Relaxed structures from a DFT study of a free-standing (001) film of 6 cation layers cut from monoclinic (P21/c) Hf0.5Zr0.5O2; Hf and Zr in alternate planes, 2×1 cell, bare, doped with 1 Ce for Hf per 53 Å² cell

They can include metastable forms, forms that only their symmetry keeps from distorting, and reference structures, such as a clean host or a free molecule. Many lattices were held, and may come from another functional. Learned potentials proposed many of the starting structures, and made any amorphous part.

A film (1 Ce, 11 Hf, 48 O and 12 Zr atoms), relaxed in r2SCAN+rVV10:
72
Lattice="10.2174 0 0 0 5.2076 0 0 0 29.4" pbc="T T F"
O 9.22 1.468 7.018
O 6.879 4.334 7.062
O 4.015 4.408 7.106
O 1.083 4.085 7.244
Zr 5.48 3.393 8.008
Hf 8.035 0.354 8.066
Zr 0.109 2.678 8.151
Hf 2.555 4.853 8.349
O 6.693 1.749 8.622
O 1.645 1.483 8.684
O 8.946 3.977 9.167
O 3.879 3.592 9.481
O 3.841 0.941 9.622
O 9.098 1.345 9.692
O 6.337 4.07 9.801
O 1.26 3.829 9.901
Hf 2.614 2.303 10.532
Hf 7.584 2.499 10.483
Zr 4.807 4.973 10.945
Zr 9.957 4.996 10.877
O 1.258 1.061 11.393
O 6.36 1.165 11.35
O 8.367 3.912 11.822
O 3.242 3.857 11.963
O 3.674 1.298 12.213
O 8.775 1.327 12.213
O 5.706 4.147 12.685
O 0.535 4.175 12.682
Hf 7.262 0.248 13.136
Hf 2.132 0.203 13.165
Zr 9.492 2.804 13.534
Zr 4.375 2.819 13.565
O 0.89 1.586 13.989
O 5.992 1.579 13.98
O 7.93 3.938 14.481
O 2.8 3.932 14.55
O 3.249 1.277 14.825
O 8.355 1.28 14.821
O 0.079 3.57 15.385
O 5.188 3.585 15.385
Hf 1.708 2.376 15.799
Hf 6.817 2.378 15.778
Zr 3.939 4.987 16.198
Zr 9.064 4.983 16.172
O 0.483 0.976 16.599
O 5.58 0.989 16.595
O 7.499 3.872 17.112
O 2.38 3.876 17.161
O 2.826 1.335 17.481
O 7.919 1.321 17.466
O 9.872 4.228 18.02
O 4.746 4.252 18.045
Hf 1.293 0.215 18.449
Hf 6.358 0.245 18.429
Zr 8.638 2.822 18.772
Zr 3.496 2.837 18.851
O 0.014 1.58 19.223
O 5.177 1.653 19.254
O 7.133 3.979 19.702
O 1.976 3.951 19.755
O 2.389 1.315 20.166
O 7.525 1.313 20.214
O 9.507 3.621 20.63
O 4.435 3.661 20.676
Zr 0.798 2.375 21.102
Hf 6.007 2.491 21.088
Zr 8.312 4.976 21.378
Ce 3.211 5.024 21.694
O 9.928 0.934 21.986
O 4.952 1.088 22.053
O 7.098 3.71 22.304
O 1.996 3.42 22.382

A film (1 Ce, 11 Hf, 48 O and 12 Zr atoms), relaxed in r2SCAN+rVV10:
72
Lattice="10.2174 0 0 0 5.2076 0 0 0 29.4" pbc="T T F"
O 9.226 1.455 7.003
O 6.89 4.322 7.04
O 4.025 4.402 7.087
O 1.095 4.068 7.223
Zr 5.489 3.383 7.985
Hf 8.04 0.342 8.051
Zr 0.115 2.666 8.133
Hf 2.563 4.84 8.331
O 6.696 1.738 8.605
O 1.646 1.466 8.673
O 8.957 3.968 9.147
O 3.888 3.576 9.46
O 3.845 0.927 9.606
O 9.101 1.335 9.678
O 6.348 4.065 9.775
O 1.27 3.819 9.881
Hf 2.62 2.291 10.515
Hf 7.587 2.488 10.466
Zr 4.815 4.959 10.925
Zr 9.965 4.983 10.858
O 6.365 1.156 11.337
O 1.261 1.055 11.386
O 8.38 3.896 11.803
O 3.255 3.842 11.942
O 3.68 1.28 12.197
O 8.782 1.309 12.203
O 0.553 4.146 12.652
O 5.725 4.123 12.653
Hf 2.139 0.186 13.15
Hf 7.27 0.231 13.122
Zr 4.391 2.803 13.544
Zr 9.503 2.789 13.515
O 0.881 1.545 13.997
O 6 1.555 13.973
O 2.819 3.916 14.525
O 7.949 3.922 14.461
O 3.254 1.266 14.812
O 8.363 1.267 14.816
O 0.11 3.586 15.349
O 5.217 3.587 15.345
Hf 1.713 2.362 15.785
Hf 6.831 2.367 15.77
Zr 3.954 4.967 16.174
Zr 9.082 4.97 16.159
O 0.453 1.018 16.645
O 5.585 0.993 16.591
O 2.404 3.85 17.126
O 7.534 3.864 17.092
O 2.817 1.297 17.469
O 7.938 1.312 17.469
O 4.796 4.192 17.981
O 9.919 4.181 17.997
Hf 6.388 0.212 18.407
Hf 1.273 0.227 18.464
Zr 3.531 2.808 18.789
Zr 8.682 2.796 18.793
O 5.14 1.555 19.249
O 0.011 1.529 19.348
O 7.143 3.926 19.674
O 2.099 4.004 19.721
O 2.465 1.332 20.189
O 7.488 1.277 20.177
O 4.493 3.643 20.588
O 9.535 3.718 20.619
Hf 5.989 2.433 21.084
Zr 3.375 5.067 21.328
Ce 0.853 2.458 21.405
Zr 8.235 4.969 21.394
O 4.883 1.061 22.011
O 9.648 1.028 22.157
O 7.062 3.654 22.294
O 2.089 4.032 22.397

A film (1 Ce, 11 Hf, 48 O and 12 Zr atoms), relaxed in r2SCAN+rVV10:
72
Lattice="10.2174 0 0 0 5.2076 0 0 0 29.4" pbc="T T F"
O 9.186 1.461 7.003
O 6.851 4.329 7.039
O 3.987 4.409 7.087
O 1.059 4.072 7.22
Zr 5.45 3.391 7.985
Hf 8 0.35 8.051
Zr 0.078 2.672 8.131
Hf 2.524 4.845 8.331
O 6.656 1.744 8.608
O 1.608 1.47 8.671
O 8.919 3.976 9.144
O 3.852 3.581 9.46
O 3.805 0.931 9.608
O 9.061 1.344 9.677
O 6.312 4.074 9.775
O 1.234 3.824 9.875
Hf 2.581 2.295 10.516
Hf 7.549 2.496 10.466
Zr 4.777 4.963 10.925
Zr 9.928 4.989 10.853
O 6.326 1.165 11.342
O 1.223 1.06 11.383
O 8.345 3.901 11.8
O 3.221 3.844 11.941
O 3.641 1.283 12.2
O 8.746 1.31 12.201
O 0.525 4.144 12.633
O 5.691 4.123 12.652
Hf 7.229 0.241 13.118
Hf 2.103 0.185 13.15
Zr 4.353 2.807 13.545
Zr 9.48 2.794 13.507
O 0.852 1.549 13.99
O 5.948 1.546 13.986
O 2.792 3.92 14.525
O 7.921 3.932 14.455
O 3.219 1.264 14.817
O 8.314 1.285 14.809
O 0.106 3.619 15.308
O 5.186 3.593 15.347
Hf 1.688 2.361 15.791
Hf 6.783 2.368 15.777
Zr 9.027 4.961 16.116
Zr 3.936 4.981 16.184
O 0.387 1.048 16.61
O 5.567 1 16.633
O 2.448 3.808 17.133
O 7.445 3.874 17.086
O 2.874 1.314 17.475
O 7.923 1.302 17.5
O 9.818 4.082 17.872
O 4.797 4.198 18.019
Hf 6.399 0.191 18.446
Ce 1.218 0.127 18.562
Zr 3.633 2.77 18.823
Zr 8.616 2.785 18.819
O 5.203 1.562 19.332
O 0.031 1.701 19.402
O 7.214 3.975 19.721
O 2.193 3.822 19.832
O 7.55 1.307 20.26
O 2.422 1.265 20.452
O 9.733 3.865 20.575
O 4.577 3.684 20.67
Hf 6.028 2.427 21.201
Hf 0.894 2.492 21.236
Zr 8.416 5.028 21.44
Zr 3.339 4.967 21.511
O 4.894 1.048 22.086
O 9.869 1.165 22.083
O 7.223 3.671 22.303
O 2.04 3.742 22.397

A film (1 Ce, 11 Hf, 48 O and 12 Zr atoms), relaxed in r2SCAN+rVV10:
72
Lattice="10.2174 0 0 0 5.2076 0 0 0 29.4" pbc="T T F"
O 9.173 1.468 7.021
O 6.84 4.337 7.053
O 3.977 4.429 7.107
O 1.05 4.074 7.238
Zr 5.437 3.402 8
Hf 7.984 0.358 8.069
Zr 0.061 2.68 8.15
Hf 2.51 4.854 8.35
O 6.64 1.754 8.624
O 1.584 1.474 8.7
O 8.907 3.986 9.159
O 3.835 3.586 9.476
O 3.786 0.939 9.63
O 9.044 1.354 9.695
O 6.297 4.086 9.787
O 1.22 3.836 9.897
Hf 2.564 2.305 10.537
Hf 7.531 2.504 10.485
Zr 4.762 4.97 10.942
Zr 9.916 5.001 10.87
O 1.201 1.08 11.417
O 6.307 1.173 11.356
O 8.333 3.918 11.81
O 3.206 3.852 11.959
O 3.623 1.288 12.223
O 8.725 1.331 12.216
O 5.684 4.119 12.657
O 0.51 4.153 12.655
Hf 7.222 0.241 13.132
Hf 2.081 0.2 13.175
Zr 9.456 2.809 13.53
Zr 4.342 2.814 13.555
O 0.818 1.544 14.039
O 5.931 1.538 14.001
O 2.781 3.928 14.537
O 7.915 3.944 14.46
O 3.192 1.278 14.846
O 8.312 1.294 14.822
O 0.094 3.638 15.344
O 5.18 3.605 15.347
Hf 6.761 2.348 15.791
Hf 1.664 2.389 15.812
Zr 3.924 4.977 16.182
Zr 9.034 4.997 16.16
O 5.483 1.028 16.643
O 0.379 1.126 16.723
O 7.498 3.839 17.065
O 2.382 3.863 17.153
O 7.835 1.205 17.432
O 2.813 1.303 17.534
O 4.771 4.159 17.998
O 9.933 4.274 17.972
Hf 1.323 0.18 18.467
Zr 6.337 0.157 18.485
Ce 8.736 2.708 18.834
Zr 3.556 2.782 18.873
O 5.204 1.599 19.332
O 0.202 1.516 19.468
O 2.127 3.994 19.764
O 7.187 3.966 19.784
O 7.527 1.253 20.376
O 2.523 1.353 20.376
O 4.542 3.692 20.653
O 9.714 3.726 20.746
Hf 6.007 2.427 21.216
Hf 0.928 2.422 21.293
Zr 3.323 4.991 21.476
Zr 8.41 4.97 21.516
O 4.86 1.051 22.09
O 9.932 1.084 22.143
O 2.097 3.702 22.379
O 7.171 3.66 22.364

A film (1 Ce, 11 Hf, 48 O and 12 Zr atoms), relaxed in r2SCAN+rVV10:
72
Lattice="10.2174 0 0 0 5.2076 0 0 0 29.4" pbc="T T F"
O 9.165 1.526 7.015
O 6.839 4.376 7.037
O 3.982 4.53 7.133
O 1.081 4.071 7.235
Zr 5.423 3.46 7.985
Hf 7.968 0.415 8.05
Zr 0.04 2.73 8.164
Hf 2.492 4.888 8.378
O 6.592 1.786 8.617
O 1.51 1.476 8.784
O 8.921 4.083 9.118
O 3.811 3.589 9.476
O 3.723 0.945 9.688
O 8.997 1.43 9.695
O 6.28 4.126 9.776
O 1.22 3.897 9.914
Hf 7.448 2.506 10.492
Hf 2.522 2.335 10.578
Zr 9.889 5.063 10.861
Zr 4.747 4.977 10.951
O 6.219 1.208 11.378
O 1.103 1.249 11.548
O 8.347 3.885 11.751
O 3.223 3.847 11.992
O 8.63 1.202 12.183
O 3.61 1.286 12.268
O 0.576 4.231 12.599
O 5.692 4.073 12.654
Hf 2.146 0.164 13.215
Zr 7.188 0.17 13.212
Ce 9.574 2.697 13.512
Zr 4.369 2.783 13.614
O 5.975 1.546 14.059
O 0.932 1.403 14.232
O 2.83 3.917 14.59
O 7.915 3.908 14.572
O 8.324 1.218 14.928
O 3.312 1.288 14.932
O 5.235 3.604 15.402
O 0.19 3.623 15.454
Hf 1.758 2.35 15.934
Hf 6.841 2.372 15.862
Zr 3.998 4.976 16.261
Zr 9.107 4.959 16.256
O 5.603 1.005 16.707
O 0.468 1.032 16.772
O 2.456 3.864 17.225
O 7.556 3.851 17.193
O 2.848 1.304 17.598
O 7.958 1.302 17.586
O 4.836 4.196 18.081
O 9.933 4.191 18.098
Hf 6.422 0.22 18.534
Hf 1.297 0.217 18.561
Zr 3.584 2.82 18.9
Zr 8.688 2.802 18.891
O 0.076 1.586 19.395
O 5.197 1.596 19.359
O 2.095 3.955 19.804
O 7.209 3.959 19.784
O 2.416 1.281 20.349
O 7.528 1.283 20.336
O 4.504 3.669 20.711
O 9.612 3.667 20.72
Hf 5.974 2.403 21.232
Hf 0.859 2.402 21.252
Zr 3.25 4.956 21.503
Zr 8.36 4.959 21.496
O 4.806 1.033 22.088
O 9.905 1.034 22.107
O 2.022 3.659 22.385
O 7.125 3.66 22.37

A film (1 Ce, 11 Hf, 48 O and 12 Zr atoms), relaxed in r2SCAN+rVV10:
72
Lattice="10.2174 0 0 0 5.2076 0 0 0 29.4" pbc="T T F"
O 6.722 4.466 7.011
O 3.801 4.547 7.105
O 8.987 1.492 7.194
O 0.918 4.025 7.313
Zr 5.296 3.524 7.902
Hf 7.753 0.412 8.235
Zr 10.096 2.704 8.287
Hf 2.341 4.875 8.4
O 6.427 1.895 8.679
O 1.361 1.44 8.847
O 8.785 4.08 9.25
O 3.743 3.608 9.472
O 3.638 0.975 9.635
O 6.207 4.327 9.625
O 8.793 1.443 9.896
O 1.133 3.856 9.972
Hf 7.24 2.685 10.525
Hf 2.466 2.343 10.588
Zr 4.662 5.029 10.904
Zr 9.831 5.059 10.973
O 6.246 1.159 11.39
O 1.186 1.09 11.531
O 8.426 3.739 11.867
O 3.191 3.875 12
O 3.632 1.278 12.266
O 5.756 3.757 12.264
O 8.871 1.118 12.467
O 0.558 4.114 12.729
Hf 2.102 0.154 13.231
Ce 7.147 0.074 13.278
Zr 9.583 2.706 13.61
Zr 4.378 2.797 13.574
O 0.931 1.511 14.165
O 5.961 1.635 14.16
O 8.114 3.812 14.64
O 2.909 3.936 14.601
O 3.327 1.318 14.911
O 8.384 1.278 15.059
O 5.431 3.875 15.177
O 0.25 3.63 15.436
Hf 1.801 2.398 15.909
Hf 6.896 2.443 15.903
Zr 4.075 5.032 16.234
Zr 9.205 4.983 16.276
O 0.558 1.044 16.765
O 5.613 1.13 16.764
O 2.549 3.9 17.199
O 7.623 3.925 17.214
O 2.922 1.335 17.595
O 8 1.359 17.649
O 4.963 4.164 17.985
O 10.021 4.216 18.109
Hf 6.486 0.254 18.55
Hf 1.382 0.253 18.565
Zr 3.676 2.848 18.872
Zr 8.761 2.845 18.919
O 0.148 1.616 19.399
O 5.239 1.586 19.408
O 2.193 3.978 19.78
O 7.288 4.005 19.805
O 2.484 1.304 20.343
O 7.593 1.328 20.381
O 4.61 3.734 20.667
O 9.692 3.703 20.741
Hf 0.939 2.429 21.254
Hf 6.037 2.439 21.257
Zr 3.341 4.993 21.489
Zr 8.435 4.995 21.518
O 4.858 1.087 22.122
O 9.988 1.068 22.121
O 2.119 3.691 22.367
O 7.189 3.705 22.389
